With r2SCAN+SOC, we obtain for a (001) slab of Pt2Ta [I4/mmm] (16.8 Å thick) a surface energy of 2.46 J/m². With SCAN+rVV10, we obtain for Al2Cu4NiTi [Pmmm] a density of states within about 0.4 eV of the Fermi level of 0.532 states/eV per atom. With PBEsol, we obtain for UKF6 [R-3] a volume of 16.8 Å³ per atom. With r2SCAN, we obtain for the (001) surface of Zr4N5 [C2/m] (20.4 Å film) a surface energy of 1.42 J/m². Calculations on the (11-20) surface of Cd2Zn2Se3Te [R3m] (4.2 Å film) with HSE06 yield a calculated smallest direct gap of 2.905 eV. With r2SCAN+SOC, we obtain for the point defect Pb_Al (site 2 of 2) in Al4Zr8CN3 [P-3m1] (1 out of 12) (remark: doubtful: it includes the strain energy of another functional's geometry) a substitution energy of 0.30 eV. With PBEsol, we obtain for BaIrP [Cmce] a density of states within about 0.4 eV of the Fermi level of 0.456 states/eV per atom, a shear modulus (Hill average) of 35.12 GPa, a Young's modulus (Hill average) of 93.22 GPa, a Poisson's ratio (Hill average) of 0.327, a longitudinal speed of sound in a polycrystal of 4.063 km/s and a transverse speed of sound in a polycrystal of 2.058 km/s. Calculations on a (110) slab of NiSc2La [P4/mmm] (11.4 Å thick) with HSE06 yield a calculated band gap of 0.00 eV. Calculations on PtCoCu2 [I-4m2] with HSE06 yield a density of states within about 0.4 eV of the Fermi level of 0.266 states/eV per atom, a spin polarisation near the Fermi level of -22.24 % and a largest spin moment on one atom of 2.491 μB. Calculations on ZnZr2HfP [Cmc21] with PET-OMAD-S (machine-learned potential) yield a bulk modulus of 111 GPa. Calculations on AuNi3Sb8 [R-3] with PET-OMat-S (machine-learned potential) yield an elastic constant C44 of 50.83 GPa, a Poisson's ratio (Hill average) of 0.279, a longitudinal speed of sound in a polycrystal of 4.106 km/s, a transverse speed of sound in a polycrystal of 2.275 km/s and an elastic Debye temperature of 269.3 K. With LDA+SOC, we obtain for AlSiTe [R-3m] a mean electron mass of 0.51 electron masses. With PBEsol, we obtain for the neutral point defect H_i in AgFr2SbCl6 [Fm-3m] (30-atom host supercell, chemical potentials taken from the elemental phases) a defect formation energy of 2.39 eV. With MACE-MPA-0 (machine-learned potential), we obtain for Al12Ni3CoTa8 [R-3m] an elastic constant C44 of 106.7 GPa, a highest zone-centre vibration of the computed cell of 475.1 cm⁻¹, an energy of mixing from Ta2NiAl3 and Ta2CoAl3 in the R-3m structure of 0.612 meV/atom, a Poisson's ratio (Hill average) of 0.253, a longitudinal speed of sound in a polycrystal of 5.957 km/s and a transverse speed of sound in a polycrystal of 3.424 km/s. Calculations on HfScN2 [P63/mmc] with HISS yield a density of states within about 0.4 eV of the Fermi level of 0.225 states/eV per atom. With PBEsol, we obtain for the point defect Pb_Si in L21 FeCo2Si (1 out of 8) a substitution energy of 3.61 eV. With r2SCAN, we obtain for a (10-10) slab of NiPdF6 [R-3] (7.1 Å thick) a mean distance to the nearest neighbour of 1.865 Å, a distance between the film's outermost nuclei of 7.700 Å and a shortest distance between two atoms of 1.723 Å. Calculations on Zn2SrBa [R3m] with r2SCAN+SOC yield a density of states within about 0.4 eV of the Fermi level of 0.931 states/eV per atom. Calculations on the neutral point defect V_Cs in AuCsTe2Se [C2/c] (supercell of 40 atoms) with LDA yield a calculated widest gap near the Fermi level of 0.603 eV and a calculated gap between filled and empty levels of 0.000 eV. Calculations on a (11-20) slab of Cu3NiCo [R3m] (7.4 Å thick) with HISS yield a net moment of 0.57 μB per atom. With HSE06, we obtain for the neutral point defect Na_Sn (site 1 of 2) in Sn2LiNaBr6 [R3] (supercell of 30 atoms) a calculated widest gap near the Fermi level of 2.624 eV and a calculated gap between filled and empty levels of 0.000 eV. Calculations on the neutral point defect V_Nb (next to 12 Mn and 4 Nb) in Mn8Nb3Si [P3m1] (supercell of 36 atoms) with PBEsol+DMFT yield a largest lasting moment of a d shell in the paramagnet of 1.134 μB and a largest instantaneous moment of a d shell of 2.378 μB. Calculations on the neutral point defect O_i in ZrSSe [P63mc] (24-atom host supercell, chemical potentials taken from the elemental phases) with r2SCAN+D3(BJ) yield a defect formation energy of -1.21 eV. With MS-PBEl, we obtain for AlGaS2Se [Cm] a hole mass (harmonic mean over directions) of 1.079 m_e. With HSE06, we obtain for the (001) surface of MgPd2As [Pnma] (5.6 Å film) (remark: doubtful: it includes the strain energy of another functional's geometry) a surface energy of 1.05 J/m². Calculations on the point defect N_O (site 4 of 4) in Mn4MgO8 [C2] (1 out of 16) with r2SCAN (remark: doubtful: it includes the strain energy of another functional's geometry) yield a substitution energy of 3.98 eV. With SCAN, we obtain for a (110)-oriented film of CuGaTe2 (copper gallium telluride) (roughly 8 Å in thickness, outermost Te sites occupied by Se) an ionization potential of 5.03 eV. Calculations on the point defect Ba_La in pyrochlore lanthanum stannate (1 out of 8) with r2SCAN yield a lattice constant a of 10.77 Å, a mean distance from the doped site to its 8 nearest neighbours of 2.698 Å and a change in volume per atom of 1.202 %. With HSE06, we obtain for the neutral point defect Sn_Ag (site 1 of 2) in SnAg2Sb [P21/m] (32-atom host supercell, chemical potentials taken from the elemental phases) (remark: doubtful: it includes the strain energy of another functional's geometry) a defect formation energy of 0.50 eV. With vdW-DF3-opt1, we obtain for the point defect Te_S in InScS2 [P63/mmc] (1 out of 16) (remark: doubtful: it includes the strain energy of another functional's geometry) a substitution energy of 1.56 eV. With PET-MAD-S 1.6+D3(BJ) (machine-learned potential), we obtain for Ba3Se2Po [P-3m1] (remark: without LO-TO splitting) a top optical phonon of 150 cm⁻¹. Calculations on the point defect Pt_Au (12-fold site) in AgAu6 [P4/mmm] (1 out of 24) with rev-vdW-DF2 yield a density of states within about 0.4 eV of the Fermi level of 0.293 states/eV per atom.